Simulation summary

| Compound | Symmetry | Case | Theory | Remark | Isotropic hyperfine constant a(²⁵Mg) [MHz] | Anisotropic ²⁵Mg hyperfine coupling constant b (A∥ = a + 2b) [MHz] |
|---|---|---|---|---|---|---|
| MgO | Fm-3m | S on O's site, charge +1, spin 1/2, about D2h symmetry, nucleus: Mg with 5 O at 1.95 to 2.14 Å and 1 S at 2.31 Å, 2.31 Å from the atom with the most spin, mean of 2 alike | PBEsol on HSE06 geometries | the isotropic part lacks core polarization | 1.33 | -0.04 |